Within r²SCAN, a (0 0 1) slab of tetragonal vanadium(III) oxyfluoride [No. 92] (6.1 Å film) is found to have an electron affinity of 3.75 eV.
Within SOGGA, a (1 0 0) slab of tetragonal AuRb<sub>3</sub>I<sub>2</sub> [No. 139] (7.6 Å film) is found to have an electron affinity of 2.01 eV.
A two-dimensional crystal of monoclinic Mo<sub>2</sub>S<sub>3</sub>Te [No. 12] (1 layer) was studied in HLE17 (remark: doubtful), where its electron affinity equals 4.82 eV.
Within r²SCAN, a (11-20) slab of trigonal CaBaLi<sub>2</sub>P<sub>2</sub> [No. 164] (4.4 Å film) is found to have an electron affinity of 2.07 eV.
Within r2SCAN+rVV10, a two-dimensional crystal of rhombohedral GaGeSe [No. 166] (2 layers) is found to have an electron affinity of 4.33 eV.
A (010) slab of Zn<sub>3</sub>Sr<sub>2</sub>O<sub>5</sub> (about 8 Å thick (on the ordered crystal's own axes), with Hg for the outermost Zn) was studied in vdW-DF-cx, where its electron affinity equals 3.34 eV.
Within SCAN, a (11-20) slab of rhombohedral SnInI<sub>3</sub> [No. 148] (8.0 Å film) is found to have an electron affinity of 3.44 eV.
Within LDA, a sheet of β-As2Te3 [R-3m] (2 layers) is found to have an electron affinity of 4.54 eV.
Within r2SCAN+D3(BJ), a (1 0 0) slab of tetragonal InMg<sub>2</sub>NaSe<sub>4</sub> [No. 121] (15.6 Å film) is found to have an electron affinity of 4.05 eV.
Within HSE06, a (1 0 0) slab of tetragonal CdK<sub>2</sub>GeO<sub>4</sub> [No. 82] (14.7 Å film) is found to have an electron affinity of 2.83 eV.
Within r²SCAN, a (11-20) slab of trigonal Ca<sub>2</sub>SrN<sub>2</sub> [No. 164] (7.9 Å film) is found to have an electron affinity of 1.87 eV.
Within LDA, a (1 0 0) slab of tetragonal Sc<sub>2</sub>YSb<sub>3</sub> [No. 139] (4.2 Å film) is found to have an electron affinity of 4.05 eV.